According to r²SCAN, orthorhombic ZnMgTe2(110) surface [Pna21, #33] has a specific surface energy of 0.29 J/m2.
According to r²SCAN, tetragonal Ga2SiS(110) surface [I-42d, #122] has a specific surface energy of 0.76 J/m2.